Within hybrid DFT (HSE06), CrPHS (R3m) is found to have a theoretical minimum vertical gap between the valence and conduction bands of 1.20 eV and a theoretical band gap with SOC of 1.19 eV.

Na2MnAsO7C (P21/m) was studied in r²SCAN+U, where its average manganese spin moment with its induced spin polarisation included equals 4 μB.

PdNi2Ti3 (P4/mmm) was studied in DFT (r2SCAN), where its net magnetization equals 0.00 μB/atom.

La4BiTe3 (Cmmm) was studied in r²SCAN+rVV10, where its plasma frequency equals 3.97 eV, its r.m.s. Fermi speed equals 6.03 ×10⁵ m/s, its ρ·λ equals 19.6 ×10⁻¹⁶ Ω m², its ħω_p,min equals 3.96 eV, its maximum plasma energy ħω_p equals 3.99 eV and its ρλ along the most favorable axis equals 19.4 ×10⁻¹⁶ Ω m².